{"formula": "Co3AsP", "sg": "P4/nmm", "xc": "r²SCAN+rVV10", "enthalpy of formation [eV/atom]": -0.23}
{"formula": "Ti9PbSi2C6", "sg": "P-3m1", "xc": "r2SCAN meta-GGA", "enthalpy of formation [eV/atom]": -0.87}
{"formula": "Ge3S5", "sg": "C222_1", "xc": "r²SCAN+rVV10", "enthalpy of formation [eV/atom]": -0.36}
{"formula": "FeNbTe2", "sg": "P3m1", "xc": "r²SCAN+rVV10", "enthalpy of formation [eV/atom]": -0.30}
{"formula": "Ni3P2", "sg": "P-3m1", "case": "non-spin-polarized", "xc": "r²SCAN+rVV10", "enthalpy of formation [eV/atom]": -0.37}
{"formula": "CoPdS2", "sg": "C2", "xc": "r2SCAN meta-GGA", "enthalpy of formation [eV/atom]": -0.43}
{"formula": "ZnNiO2", "sg": "C2/m", "xc": "r²SCAN+U", "enthalpy of formation [eV/atom]": -1.41}
{"formula": "Ni3RuSb3", "sg": "Cmcm", "xc": "r²SCAN+rVV10", "enthalpy of formation [eV/atom]": -0.10}
{"formula": "Ti3N", "sg": "P6_322", "xc": "r2SCAN meta-GGA", "enthalpy of formation [eV/atom]": -1.08}
{"formula": "Be2MnO3", "sg": "Pna21", "xc": "r²SCAN+U", "enthalpy of formation [eV/atom]": -2.61}
{"formula": "YTiN2", "sg": "P63/mmc", "xc": "r2SCAN meta-GGA", "enthalpy of formation [eV/atom]": -1.70}
{"formula": "Ba3Mo2As4", "sg": "Pnma", "xc": "r2SCAN meta-GGA", "enthalpy of formation [eV/atom]": -0.83}
{"formula": "Mg2Al2O5", "sg": "C2/m", "xc": "r2SCAN meta-GGA", "enthalpy of formation [eV/atom]": -3.15}
{"formula": "Mn2IrPd4Zn5", "sg": "P4/mmm", "xc": "r2SCAN meta-GGA", "enthalpy of formation [eV/atom]": -0.50}
{"formula": "Mg2Ge2O4(O2)", "sg": "C2", "xc": "r2SCAN meta-GGA", "enthalpy of formation [eV/atom]": -1.77, "observed": "MgGeO3 (phase not stated): formation enthalpy -1208.3 kJ/mol (298 K)"}
{"formula": "Sr3Nb2CS4", "sg": "Cmmm", "xc": "r2SCAN meta-GGA", "enthalpy of formation [eV/atom]": -1.38}
{"formula": "Zr6MnRu3Ga2O2", "sg": "R-3m", "xc": "r2SCAN meta-GGA", "enthalpy of formation [eV/atom]": -1.26}
{"formula": "PtGaSi", "sg": "P4/nmm", "xc": "r2SCAN meta-GGA", "enthalpy of formation [eV/atom]": -0.57}
{"formula": "LiMgGe3N5", "sg": "P2_1", "case": "non-spin-polarized", "xc": "r2SCAN meta-GGA", "enthalpy of formation [eV/atom]": -0.56}
{"formula": "Rb4CaCr3Cl12", "sg": "R-3", "xc": "r²SCAN+rVV10", "enthalpy of formation [eV/atom]": -2.04}
{"formula": "Ti6MnGe", "sg": "Pmmn", "xc": "r2SCAN meta-GGA", "enthalpy of formation [eV/atom]": -0.23}
{"formula": "Bi2SnO6", "sg": "Pna21", "xc": "r2SCAN meta-GGA", "enthalpy of formation [eV/atom]": -1.33}
{"formula": "V3BC2", "sg": "C2", "xc": "r2SCAN meta-GGA", "enthalpy of formation [eV/atom]": -0.68}
{"formula": "Mn2PbAs2", "sg": "I4/mmm", "xc": "r2SCAN meta-GGA", "enthalpy of formation [eV/atom]": -0.26}